crystal	case	theory	remark	quadrupole coupling C_Q of ¹⁷O [MHz]
amorphous InGaZnO4	O atom (bonded to 1 In, 1 Ga and 2 Zn; 3.84 Å from the defect) at interstitial H (charge -1; as a hydroxyl; nearest metals Zn at 2.3 Å, Ga at 2.5 Å, Zn at 2.8 Å, Ga at 2.9 Å and Ga at 3.2 Å)	HSE06 on r²SCAN geometries	such values missed their lab check; a learned potential made the glass; it may ionize in a larger cell; metals trap two of the electrons, and in HSE06 such forms are almost never as stable as charge +1; includes a lasting rearrangement of the glass	-1.92